Calculated properties

| Formula | Space group | System | Theory | Remark | Result |
|---|---|---|---|---|---|
| Zr₅Sc₄ | I4/mmm | (100) surface, film thickness 9.5 Å | WC | - | density of states within about 0.2 eV of the Fermi energy 1.533 states/eV per atom |
| RuHfPb₂O₆ | I4/m | (100) surface, film thickness 11.3 Å | TM | - | net spin moment 0.2 Bohr magnetons per atom |
| ZnY₄N₃ | P6₃/mmc | neutral H interstitial, supercell of 48 atoms | r²SCAN | - | density of states within about 0.4 eV of the Fermi energy 0.375 states/eV per atom |
| AuY₆Se₅ | C2/m | - | vdW-DF-C09 | - | density of states within about 0.4 eV of the Fermi energy 0.396 states/eV per atom |
| MoTaN | P4/nmm | Pt-for-Mo substitution, on 1 of 8 sublattice sites | r²SCAN | - | ΔE_sub 1.0 eV |
| MoCrPt14 | P4/mmm | neutral Pt vacancy (site 4 of 5), 32-atom cell | GGA-PBEsol | - | density of states within about 0.4 eV of the Fermi energy 1.060 states/eV per atom; spin polarization P close to the Fermi level 14.74 %; net magnetic moment of the simulation cell (spin only) 4.212 μ_B; maximum local spin moment 2.454 μ_B |
| Mg₅SrP₄ | P3̄m1 | - | HLE16 | - | direction-averaged hole mass m_h (harmonic mean) 0.435 m₀ |
| Al₂Ga₂AgCu₃Te₈ | C2 | - | PET-OMAD-S (machine-learned potential) | - | heat of formation -0.2 eV atom⁻¹ |
| NiRhF6 | P312 | - | HSE | doubtful | calculated bandgap energy 1.8 eV |
| L12 Fe₃Ge | - | Ni-for-Ge substitution, on 1 of 8 sublattice sites | r²SCAN+rVV10 | - | ΔE_sub 0.6 eV |
| Al₂CaSrO₅ | Cm | - | TPSSh | - | calculated bandgap energy 4.4 eV |
| CuRhHf₄ | P4/mmm | (101) surface, film thickness 12.2 Å | GGA-PBEsol | - | density of states within about 0.2 eV of the Fermi energy 0.779 states/eV per atom |